We ran PBEsol on Si: silicon with 2 Si added, in charge state +2, structure 96b5cd and found that its energy from the start is -0.64 eV. We ran PBEsol on HfO2: monoclinic HfO2 with 1 N and 1 Si added, and 1 O removed, in charge state +2, structure b37e6f and found that its energy from the start is 0.34 eV.